{"formula": "TaNiGa", "sg": "P-62m, hexagonal", "xc": "DFT (PBEsol)", "elastic constant C33 [GPa]": 268.4, "elastic constant C44 [GPa]": 125.4, "Poisson's ratio (Hill average)": 0.309, "longitudinal speed of sound in a polycrystal [km/s]": 5.157, "transverse speed of sound in a polycrystal [km/s]": 2.712, "elastic Debye temperature [K]": 375.5}
{"formula": "TaRh2Ga", "sg": "I4/mmm, tetragonal", "xc": "PBEsol+SOC", "density of states within about 0.2 eV of the Fermi level [states/eV per atom]": 0.399, "mean Fermi velocity [10⁵ m/s]": 3.199}